r2SCAN run on Ca3Ru2Tc2O12 [P1] finished: net magnetic moment μ = 0.00 Bohr magnetons per atom
HSE06+D3 run on rhombohedral IrPSe [No. 146] finished: net magnetic moment μ = 0.00 Bohr magnetons per atom
r2SCAN run on UIrZn [P-62m] finished: net magnetic moment μ = 0.83 Bohr magnetons per atom
PBE run on MoCrB8 [P2/m] finished: net magnetic moment μ = 0.00 Bohr magnetons per atom
r2SCAN run on hexagonal Ta2B9 [No. 189] finished: net magnetic moment μ = 0.00 Bohr magnetons per atom
PBE run on cubic Cs6SnI2 [No. 225] finished: net magnetic moment μ = 0.00 Bohr magnetons per atom
r2SCAN run on KBiFeSbO6 [R3] finished: net magnetic moment μ = 0.00 Bohr magnetons per atom
r2SCAN run on W2Fe5Al3 [R-3m] finished: net magnetic moment μ = 0.13 Bohr magnetons per atom
r2SCAN+rVV10 run on monoclinic Mn4Rh4PdSb [No. 12] finished: net magnetic moment μ = 1.90 Bohr magnetons per atom
r2SCAN run on hexagonal Hf2FeBe3 [No. 194] finished: net magnetic moment μ = 0.00 Bohr magnetons per atom
r2SCAN+rVV10 run on tetragonal BaPbBi2 [No. 123] finished: net magnetic moment μ = 0.00 Bohr magnetons per atom
r2SCAN+U run on triclinic Fe2O(SO4)2(OH)·H2O [No. 1] finished: net magnetic moment μ = 0.00 Bohr magnetons per atom
r2SCAN run on LiBa4HgTlF [P4/nmm] finished: net magnetic moment μ = 0.04 Bohr magnetons per atom
r2SCAN+rVV10 run on Ba4Al4Sn19 [I-43m] finished: net magnetic moment μ = 0.00 Bohr magnetons per atom
r2SCAN run on cubic Ni2BeP [No. 225] finished: net magnetic moment μ = 0.00 Bohr magnetons per atom
r2SCAN run on tetragonal MoF3 [No. 139] finished: net magnetic moment μ = 0.00 Bohr magnetons per atom
r2SCAN+rVV10 run on monoclinic Fe2HfBr10 [No. 13] (remark: the magnetic order is undecided) finished: net magnetic moment μ = 0.00 Bohr magnetons per atom
r2SCAN run on NaBa2GdS4 [Fmm2] finished: net magnetic moment μ = 0.00 Bohr magnetons per atom
r2SCAN+U run on CrVF4 [P21/c] finished: net magnetic moment μ = 1.17 Bohr magnetons per atom
r2SCAN run on melilite-type Pb2ZnSi2O7 finished: net magnetic moment μ = 0.00 Bohr magnetons per atom
r2SCAN run on tetragonal K2InBi [No. 76] finished: net magnetic moment μ = 0.00 Bohr magnetons per atom
r2SCAN+rVV10 run on rhombohedral InZrTe2 [No. 166] finished: net magnetic moment μ = 0.00 Bohr magnetons per atom
r2SCAN run on monoclinic La2Be2O5 [No. 15] finished: net magnetic moment μ = 0.00 Bohr magnetons per atom
r2SCAN+rVV10 run on triclinic As4TeSe5 [No. 2] finished: net magnetic moment μ = 0.00 Bohr magnetons per atom